| Compound | Case | Method | Remark | A_iso(⁶⁷Zn) [MHz] | Principal ⁶⁷Zn HFCC (smallest in magnitude) [MHz] | Intermediate-magnitude principal component of the zinc-67 hyperfine interaction [MHz] | Zinc-67 principal hyperfine parameter A of largest magnitude [MHz] |
|---|---|---|---|---|---|---|---|
| amorphous GaZnO_x (Ga/Zn = 1/5) | Zn atom (neighbours O at 1.93, 1.97 and 2.01 Å; nearest metal Zn at 2.93 Å; 1.97 Å from the defect) at an O vacancy (charge +1; the missing O was bonded to 2 Ga and 1 Zn; nearest metals Ga at 1.6 Å, Zn at 2.0 Å, Ga at 2.9 Å, Zn at 3.0 Å and Ga at 3.4 Å) | LAK on r2SCAN geometries | not checked against measurements; a learned potential made the glass; the isotropic part lacks core polarization; this form is never the stable one in HSE06 | 37.8 | 30.9 | 32.4 | 50.2 |